Simulation summary

| Compound | Symmetry | Case | Theory | Result |
|---|---|---|---|---|
| monoclinic Y3Sc3P2As3Sb | Cm | - | GGA-PBEsol | bulk modulus 85 GPa |
| Si8Ge3Sn5 | P1 | - | LAK | theoretical widest gap near the Fermi level 0.587 eV; theoretical gap between filled and empty levels 0.587 eV |
| LaGa3 | P63/mmc | neutral La-on-Ga antisite, 24-atom cell | r²SCAN | density of states within about 0.4 eV of the Fermi level 0.382 states/eV per atom |
| tetragonal CoGaGe | P4/nmm | (100) surface plane, 7.8 Å thick layer | LDA | density of states within about 0.2 eV of the Fermi level 0.607 states/eV per atom; largest spin moment on one atom 0.002 μB |
| tetragonal Cu3SbSe4 | I-42m | Re_Cu center (site 2 of 2), site fraction 1/12 | r²SCAN | density of states within about 0.4 eV of the Fermi level 0.400 states/eV per atom |
| Ir3PtGe4 | Pm | Cu substituting for Ir (site 1 of 3), 1 in 12 | r²SCAN | density of states within about 0.4 eV of the Fermi level 0.244 states/eV per atom |
| hexagonal YScIr | P-62m | (10-10) surface plane, 18.3 Å thick layer | r²SCAN+SOC | density of states within about 0.2 eV of the Fermi level 1.008 states/eV per atom |
| IrSn2 | Fm-3m | (311) surface, 9.6 Å film | r²SCAN+SOC | work function 4.68 eV |